Calculated properties

## CsCl-type NiAl(110) / about 10 Å of melt-quenched W2N / CsCl-type NiAl(110) junction, lowest total energy among 3 small samples, stack order bottom → top, close-packed rows aligned parallel
DFT-r2SCAN results
remark: a learned potential made the glass; the film has reacted with the leads
⟨q_Bader⟩ of interlayer W: 0.65 e
⟨q_Bader⟩ of interlayer N: -1.59 e